Computed values

CaNi2As2 in I4/mmm, (100) surface, 8.2 Å film by LDA => surface energy σ 1.28 J/m^2
Al2NiTa in I-4m2, (100) surface plane, film thickness 3.8 Å by PBE (remark: doubtful: it includes the strain energy of another functional's geometry) => surface energy σ 1.69 J/m^2
AlGaNAs in P3m1, (11-20) surface plane, film thickness 3.5 Å by PBEsol => surface energy σ 0.21 J/m^2
WC-type VN, (11-20) surface plane, film thickness 6.9 Å by RPBE (remark: doubtful: it includes the strain energy of another functional's geometry) => surface energy σ 2.98 J/m^2
θ-Al2O3, (001) surface plane, film thickness 10.9 Å by SevenNet-l3i5+D3(BJ) (machine-learned potential) => surface energy σ 1.78 J/m^2; vs measured: Al2O3 (phase not stated): mean surface energy = 0.905 J/m² (face)
fcc Ru, (111) surface plane, film thickness 10.9 Å by SevenNet-0 (machine-learned potential) => surface energy σ 2.96 J/m^2
LiZnP in F-43m, (110) surface, 6.1 Å film by PET-OMAD-S (machine-learned potential) => surface energy σ 0.73 J/m^2
HfVO4 in Cmmm, (100) surface, 13.1 Å film by PBEsol => surface energy σ 0.64 J/m^2
alpha-As2Te3, (100) surface plane, film thickness 13.9 Å by BLYP (remark: doubtful: it includes the strain energy of another functional's geometry) => surface energy σ -0.02 J/m^2
ordered W0.5Mo0.5 in Cmmm, (010) surface plane, film thickness 13.4 Å by PBEsol => surface energy σ 3.35 J/m^2
TiNbGa2 in Pmmm, (110) surface, 4.5 Å film by PW91 (remark: doubtful: it includes the strain energy of another functional's geometry) => surface energy σ 1.37 J/m^2
ordered InP0.5Sb0.5 in R3m, (11-20) surface plane, film thickness 6.5 Å by PBEsol => surface energy σ 0.51 J/m^2
NiAs-type CrTe, (11-20) surface plane, film thickness 8.2 Å by RPBE (remark: doubtful: it includes the strain energy of another functional's geometry) => surface energy σ 0.30 J/m^2
PdPtSi in I-4m2, (100) surface plane, film thickness 6.0 Å by r²SCAN => surface energy σ 1.33 J/m^2
IrRu in R-3m, (11-20) surface plane, film thickness 6.7 Å by PBEsol => surface energy σ 3.41 J/m^2
AlGa2PAs2 in P3m1, (11-20) surface plane, film thickness 10.0 Å by SevenNet-l3i5 (machine-learned potential) => surface energy σ 0.63 J/m^2